{"formula": "In_5 cluster supported on bare rutile TiO2(110)", "case": "unreacted with the surface", "xc": "rev-vdW-DF2", "remark": "the same calculation in r2SCAN+rVV10 missed its lab check; a larger cell may hold a lower, longer shape; depends on the slab's thickness", "flat-lying to heaped or upright conversion energy [eV]": 0.74}
{"formula": "saturated AlN(10-10) with one Al–OH bond per topmost Al and one N–H bond per topmost N", "case": "band of the N-H stretch of weakly hydrogen-bonded NH bonded to three Al (the higher in wavenumber of 2 such; one mode per cell) at the reacting site after the step O-H* + MoO2Cl2 → O-MoO2Cl* + HCl, 0.9 nm² cell", "xc": "DFT (PBEsol)", "remark": "the product may have lower forms", "average interatomic distance in the bonds that stretch [Å]": 1.038}
{"formula": "bare Co(0001)", "case": "surface Co atom (bonded to 9 Co, and to N and 2 Si of the adsorbate; level with the adsorbate-free surface's top heavy atom) beside intact adsorbed trisilylamine, coverage 1.19 per nm²", "xc": "r2SCAN ΔSCF on r2SCAN+rVV10 geometries", "remark": "its lab check passed, but had no case like this; at best metastable, as a reacted form is lower; about the mean of a spin-split line", "Co 2p3/2 BE shift from the substrate signal [eV]": 0.04, "initial-state contribution to the substrate-referenced cobalt 2p3/2 binding-energy shift [eV]": 0.08, "final-state (screening) contribution to the Co 2p3/2 binding energy shift from the substrate line [eV]": -0.04}
{"formula": "CHF2(a) → CF2(a) + H(a) on the Rh(100) facet", "xc": "optB88-vdW//rev-vdW-DF2", "remark": "the same calculation in rev-vdW-DF2 missed its lab check", "activation energy from the adsorbed reactant [eV]": 0.29}
{"formula": "InP (indium phosphide)", "case": "interstitial Al, in the lowest form on its migration path", "xc": "DFT (r2SCAN)", "remark": "a rival form or path lies close; this method missed its lab check", "elastic dipole P at charge +1, Fermi level at the valence band maximum, with Pij = P δij (positive for expansion of the host) [eV]": 9.8}
{"formula": "zinc-blende Si0.5Ge0.5", "case": "defect pair of interstitial H and a C-for-Si substitution, an ordered alloy, net spin 0 μB at charge +1 and 1 μB at charge 0", "xc": "DFT (r2SCAN)", "remark": "the same atoms are lower as another defect; one charge would lose its carrier to a band; such barriers missed their lab check, and real ones can be far lower", "classical barrier for hole capture at charge state 0 (configuration-coordinate diagram) [eV]": 0.05, "Marcus barrier for hole capture in charge state 0 [eV]": 0.05}
{"formula": "MoN", "sg": "Pnma", "case": "He trapped at a vacancy of Mo", "xc": "r2SCAN+rVV10 on rescaled r2SCAN geometries", "remark": "not checked against measurements", "log10 of the vacancy concentration per host atom required to trap 50% of the He at 100 °C": -43.2, "log10 of the vacancy concentration per host atom required to trap 50% of the He at 400 °C": -24.3, "log10 of the vacancy concentration per host atom required to trap 50% of the He at 800 °C": -15.5}
{"formula": "one He atom on free-standing monolayer 1H-MoS2 with a hole of one ring (three Mo and three S columns)", "case": "in its physisorption well", "xc": "HSE06-D3(BJ) on r2SCAN+rVV10 geometries", "max. antiparallel local moment (PAW sphere, absolute value) [μ_B]": 0.41, "largest on-site moment in the PAW sphere, magnitude [μ_B]": 0.64, "calculated Eg at Γ (72-atom periodic sheet) [eV]": 0.87}
{"formula": "isolated Cu atom adsorbed on the basal plane of single-layer 1T-HfSe2", "xc": "r2SCAN+rVV10", "remark": "this method missed its lab check on barriers; may depend on the cell and k-mesh", "lowest-barrier direction's hop activation energy [eV]": 0.595}
{"formula": "O_N-doped cubic BN (F-43m) at 3.12% N-site occupancy (2.7×10^21 cm^-3)", "case": "periodic array of neutral dopants, at the undoped r2SCAN lattice, no spin-orbit coupling", "xc": "DFT (r2SCAN)", "remark": "not checked against measurements", "electron Fermi energy (EF − Ec) with the donors replaced by host atoms and their electrons compensated by jellium [eV]": 0.743}
{"formula": "Ru (ruthenium)", "sg": "No. 194", "case": "pair of substitutional copper (replacing ruthenium) and interstitial hydrogen atoms, 96-site supercell, 3.56 Å apart, sharing 2 host neighbours, H beside 6 Ru", "xc": "DFT (r2SCAN)", "shortest H-Ru interatomic distance [Å]": 1.92}
{"formula": "4H-SiC slab with a bare (11-20) face", "case": "surface C atom (bonded to H and 3 Si; level with the adsorbate-free surface's top heavy atom) beside reacted EtSH (split into C2H5S (on Si) and H (on C)), coverage 0.93 per nm²", "xc": "HSE06 ΔSCF on r2SCAN+rVV10 geometries", "remark": "its lab check passed, but had no case like this; other products may be lower", "C 1s binding energy (referenced to the vacuum level of the adsorbate-free surface, calibrated to one measured line) [eV]": 288.60, "C 1s BE shift from the substrate signal [eV]": 0.70}